Simulation summary

Formula; System; Method; Remark; ν̃_harm of the band's lowest-wavenumber component [cm^-1]; Upper end of the band's harmonic frequency range [cm^-1]
α-cristobalite SiO2(101) surface with 4.9 single silanol groups per nm²; band of the antisymmetric C-H stretch of CH3 bonded to Ga (4 modes per cell) at the reacting site after the step Hf-O-H* + GaMe3 → Hf-O-GaMe2* + CH4 (earlier: HfCl4 binds at O-H and loses Cl as HCl, then H2O replaces the grafted group's Cl with OH, releasing HCl (three times)), computational cell 1.6 nm² in area; r2SCAN+rVV10; "such values missed their lab check in r2SCAN+rVV10; the product may have lower forms"; 3101; 3117